Simulation summary

| Formula | Space group | System | Theory | Result | measured |
|---|---|---|---|---|---|
| YLaO3(111) surface | Ibca, #73 | - | r2SCAN | ionization energy 5.1 eV | - |
| Au9Co7O16 | C2/m, #12 | no spin | r2SCAN+U | E_form -0.7 eV atom⁻¹ | - |
| Na7AgSi8O8N8 | P1 | - | r2SCAN+rVV10 | net spin moment 0.0 μB/atom | - |
| GdLiSe2 | R-3m, #166 | - | r2SCAN+rVV10 | calculated density 5.74 g/cm³; cohesion energy 4.75 eV atom⁻¹ | - |
| V3Ta4Ti6NaNS25 | P3, #143 | - | r2SCAN | E_form -1.3 eV atom⁻¹ | - |
| Sn3Co2Te3 | R-3, #148 | - | HSE06 | calculated VBM–CBM gap 1.1 eV | - |
| Bi4Rh3 | C2/m, #12 | - | r2SCAN+rVV10 | shear elastic modulus 32 GPa; tensile modulus 86 GPa | - |
| CaPbAlNbO6 | R3 | - | r2SCAN | volume 12 Å³ per atom | - |
| Hg3As4O12I2 | C2/m | - | HSE06 | calculated VBM–CBM gap 1.8 eV | - |
| Li4BH10N3 | I213, #199 | - | HSE06 | calculated min. direct gap 5.27 eV; calculated density 1.03 g/cm³; decomposition energy (negative if stable) 21 meV per atom | - |
| Ga2LiCsTe2Se2 | P2, #3 | - | r2SCAN+rVV10 | E_form -0.9 eV atom⁻¹ | - |
| Au2SrF8 | P4/nnc, #126 | - | r2SCAN+rVV10 | calculated density 6.47 g/cm³; decomposition energy (negative if stable) 26 meV per atom; cohesion energy 3.59 eV atom⁻¹ | - |
| MgSb2S4 | C2/m | (001) surface | r2SCAN | γ_surf 0.1 J m-2 | - |
| pyrochlore Sc2Si2O7 | Fd-3m | - | HSE06 | calculated min. direct gap 5.79 eV; calculated density 4.31 g/cm³; decomposition energy (negative if stable) 86 meV per atom | density 4.28 g/cm³ (pyrochlore) |
| Nb2Ba4O9 | P63/m, #176 | - | HSE06 | calculated min. direct gap 5.16 eV | - |
| Ti3Ga2O8 | P-3m1, #164 | - | r2SCAN | calculated min. direct gap 1.34 eV | - |